First-principles data

I4/mcm Mo2B(001) on F-43m BeS(100)
functional: r²SCAN+rVV10 with HSE06 band edges
remark: this method failed a lab check: a barrier's change between two metals on one substrate
n-type Schottky barrier height: 1.58 eV
p-type Schottky barrier height: 2.50 eV

hexagonal NbAu$_{2}$(10$\bar{1}$1) deposited on cubic CaO(100)
functional: r²SCAN+rVV10 with HSE06 band edges
remark: this method failed a lab check: a barrier's change between two metals on one substrate
n-type Schottky barrier height: 2.09 eV
p-type Schottky barrier height: 3.23 eV